Simulation summary

Within r2SCAN, the (0 0 1) surface plane of Ta₁₁Ru (Immm) (film thickness 20.6 Å) is found to have a surface energy γ of 2.72 J/m^2.
Within HSE06, the Bi_Sb defect (4-fold site) in BaPd₂Sb₂ (P4/nmm) (substituted fraction x = 1/12) is found to have an electronic density of states near the Fermi level (within about 0.4 eV) of 0.429 states/eV per atom.
Experimentally, In0.2Ga0.8As (alloy, F-43m) has a band gap of 1.13 eV (film, 300 K, direct; epitaxial single crystal on (100) GaAs, n = 1e17-1e18 cm-3, electroreflectance). Within HSE06, the S_As defect (site 2 of 3) in ordered In₀.₂Ga₀.₈As (I4̄m2) (substituted fraction x = 1/15) is found to have a computed largest energy gap near the Fermi level of 0.793 eV and a computed HOMO-LUMO energy gap ΔEHL of 0.000 eV.
Within HSE06, the neutral Vac_Si defect (site 4 of 5) in Ge₄Si₅C₃ (P3m1) (48-site supercell) is found to have an electronic density of states near the Fermi level (within about 0.4 eV) of 0.098 states/eV per atom.
ordered In₀.₈Ga₀.₂As₀.₈Sb₀.₂ (Cm) was studied in MACE-MPA-0+D3(BJ) (machine-learned potential), where its mean atomic volume equals 28.6 Å³ per atom.
A neutral Ti vacancy (next to 12 Ti) in Ti3Cu (P4/mmm) (32-atom cell) was studied in HSE12s (remark: doubtful: the average over energy may be far from the value at the Fermi level itself, and can even change the other way), where its electronic density of states near the Fermi level (within about 0.4 eV) equals 0.849 states/eV per atom.
Within PBEsol+DMFT, LaCr₂P₂ (I4/mmm) is found to have a largest local d moment surviving at long times in the paramagnet of 0.966 μ_B and a maximum equal-time d-shell moment of 2.181 μ_B.
Within r2SCAN+rVV10, the neutral Y_Zn defect in Y₂FeZnC (P4/mmm) (30-site supercell) is found to have an electronic density of states near the Fermi level (within about 0.4 eV) of 0.537 states/eV per atom, a spin polarization ratio near the Fermi energy of -15.61 % and a maximum local spin moment of 1.411 μ_B.
Within r2SCAN-L, InBi (P4/nmm) is found to have an electronic density of states near the Fermi level (within about 0.4 eV) of 0.352 states/eV per atom.
ordered PtGe₀.₅Sn₀.₅ (Pmmn) was studied in PET-OMAD-S (machine-learned potential), where its mean atomic volume equals 18.4 Å³ per atom.
Sn₃Ge₃Si (Cm) was studied in r2SCAN, where its a equals 7.377 Å, its lattice parameter b equals 4.259 Å and its c-axis lattice parameter equals 24.59 Å.
A neutral Zr vacancy (site 2 of 2) in ScZr4Se8 (R-3m) (26-atom cell) was studied in HSE12s, where its electronic density of states near the Fermi level (within about 0.4 eV) equals 0.273 states/eV per atom.
Within r2SCAN, the (1 1 0) surface plane of VMoRu (P4/nmm) (film thickness 8.5 Å) is found to have a mean nearest-neighbour distance of 2.474 Å, a film thickness (nucleus to nucleus) of 6.511 Å and a separation of the closest pair of atoms of 2.339 Å.
Within vdW-DF-cx, a neutral Al interstitial in LaIrAl6 (P4/mmm) (32-atom cell) is found to have an electronic density of states near the Fermi level (within about 0.4 eV) of 0.327 states/eV per atom.
Within LDA, the (101̄0) surface plane of Mg₃IrCu₂ (P3̄m1) (film thickness 11.4 Å) (remark: doubtful: it includes the strain energy of another functional's geometry) is found to have a surface energy γ of 1.63 J/m^2.
The (0 0 1) surface plane of IrPTe (P2₁/c) (film thickness 6.0 Å) was studied in r2SCAN, where its computed band gap equals 0.00 eV.
Within N12, the (112̄0) surface plane of TiVInC (P6₃mc) (film thickness 7.6 Å) is found to have an electronic density of states near the Fermi level (within about 0.2 eV) of 0.690 states/eV per atom.
Within rVV10, a 2D sheet of La₂PbI₂ (P3̄m1) (number of layers: 2) is found to have a computed band gap of 0.23 eV.
Within PBEsol, the (112̄0) surface plane of CuFeSb (R3m) (film thickness 6.1 Å) (remark: doubtful: the cells may differ in a second way, such as a distortion that only some of them made, so their differences needn't come from the stated change) is found to have a surface energy γ of 1.03 J/m^2.
ordered AlP₀.₆As₀.₄ (Cm) was studied in r2SCAN, where its mean atomic volume equals 21.4 Å³ per atom.
Within PBEsol, the Ta_Hf defect in dihafnium silicide (I4/mcm) (substituted fraction x = 1/16) is found to have an electronic density of states near the Fermi level (within about 0.4 eV) of 0.437 states/eV per atom.
The neutral Vac_Ti defect in ordered Zr₀.₅Ti₀.₅N (P3̄m1) (32-site supercell) was studied in PBEsol+DMFT, where its largest local d moment surviving at long times in the paramagnet equals 0.103 μ_B and its maximum equal-time d-shell moment equals 1.388 μ_B.
The (112̄0) surface plane of TaSnSe₂ (P6̄m2) (film thickness 8.5 Å) was studied in r2SCAN, where its mean nearest-neighbour distance equals 2.632 Å, its film thickness (nucleus to nucleus) equals 7.410 Å and its separation of the closest pair of atoms equals 2.445 Å.
Ti₄WRu₃ (P4/mmm) was studied in r2SCAN+rVV10, where its electronic density of states near the Fermi level (within about 0.2 eV) equals 0.493 states/eV per atom.